CuMnHfSe4 (Imma) / DFT (r2SCAN) / formation energy from the elements: -0.97 eV/atom
YP5 (P21/m) / DFT (r2SCAN) / formation energy from the elements: -0.66 eV/atom
HfZn2Ge (P4/mmm) / DFT (r2SCAN) / formation energy from the elements: -0.32 eV/atom
Y2CuS (Cmcm) / DFT (r2SCAN) / formation energy from the elements: -1.28 eV/atom